We ran r2SCAN+rVV10 on the reaction P-O + CH3OH → P-OCH3 + H-O of one molecule with one P-O bond in phosphosilicate glass (PSG) with P:Si = 1:8 (Si32P4O74 model) (product of attack on P bonded to 4 O at one representative 1.56 Å bond, leaving O bonded to 1 P and 1 Si, 124° bond angle at that O) (remark: the glass is a bond-switching model; the search may have missed a lower form) and found that its distance between the attacked P and the leaving O is 2.65 Å, its distance from the molecule-derived O to the attacked P site is 1.55 Å, its distance of the transferred hydrogen atom from the molecule's oxygen atom is 2.72 Å and its interatomic distance between the departing O and the migrating H is 1.00 Å.

When the reaction P-O + CH3OH → P-OCH3 + H-O of one molecule with one P-O bond in B/P co-doped amorphous silica (3 B and 2 P per 14 Si, Si28B6P4O75 supercell) (product of attack on P bonded to 4 O at one representative 1.57 Å bond, leaving O bonded to 1 P and 1 Si, 163° bond angle at that O) is calculated with r2SCAN+rVV10 (remark: the glass is a bond-switching model), the distance between the attacked P and the leaving O is 3.44 Å, the distance from the molecule-derived O to the attacked P site is 1.57 Å, the distance of the transferred hydrogen atom from the molecule's oxygen atom is 2.87 Å and the interatomic distance between the departing O and the migrating H is 0.97 Å.